First-principles data

rhombohedral Ga5AlP2As4 (space group R3, no. 146) / PBEsol / theoretical Eg^dir 0.827 eV
orthorhombic MgB2C2 (space group Pnnm, no. 58) / PBEsol / atomic volume 9.1 Å3/atom
NiSn (space group P63/mmc), on the lattice of IrSn / r2SCAN (remark: doubtful) / average vF 6.168 10⁵ m/s
trigonal GaAl5N6 (space group P31m, no. 157) / PET-OMAD-S (machine-learned potential) / E_f -1.35 eV atom⁻¹
monoclinic Hg3PI3 (space group Pm, no. 6) / r2SCAN / E_f -0.35 eV atom⁻¹
monoclinic Mg2HgN2 (space group C2/m, no. 12) / HSE06 / E_f -0.21 eV atom⁻¹
cubic PtPd6Au (space group Fm-3m, no. 225) / optB86b-vdW / E_f -0.03 eV atom⁻¹
monoclinic Zn5HgO6 (space group C2/m, no. 12) / PBEsol / E_f -1.11 eV atom⁻¹